First-principles data

## boron nitride (F-43m), N primary knock-on atom (PKA), PKA coordinated by 4 B, 184-atom supercell, 0 K, recoil about 3° off [100] and 52° from the direction to a bonded neighbor, impact parameter 0.2 Å with the N atom 3.6 Å ahead, single trajectory, PKA energy 29.7 eV
r2SCAN molecular dynamics results
potential energy over the perfect crystal's (at 26.95 fs): 24.34 eV
potential energy over the perfect crystal's (at 39.63 fs): 22.59 eV
potential energy over the perfect crystal's (at 58.65 fs): 22.39 eV
potential energy over the perfect crystal's (at 87.87 fs): 21.83 eV
potential energy over the perfect crystal's (at 131.21 fs): 21.59 eV